Simulation summary

* interstitial H near the interface of amorphous HfO2 on amorphous In3GaZn2O8, 3.6 Å into the amorphous In3GaZn2O8 from interface 2, bonded to 1 O at charge +1, bonded to 1 In at charge -1: HISS (remark: one site in one model; shallow levels aren't counted) equilibrium charge state over the entire bandgap of amorphous In3GaZn2O8 1 e
* oxygen vacancy near the a-Al2O3/a-In3GaZn2O8 interface, 0.4 Å into the amorphous Al2O3 from interface 1: HISS (remark: one site in one model; shallow levels aren't counted; a lower structure may be missing) equilibrium charge state over the entire bandgap of amorphous In3GaZn2O8 2 e